Calculated properties

When Fe on Ga's site with added H near the interface of Si3N4 on the polar faces of GaN (3.2 Å into the GaN from interface 1, the Ga face, (0001), of GaN against Si3N4) is calculated with DFT (r2SCAN) (remark: one site in one model; shallow levels aren't counted; its depth differs with its charge), the stable charge with the Fermi level at the VBM of GaN is 1 e and the stable charge with the Fermi level at the CBM of GaN is 0.00 e.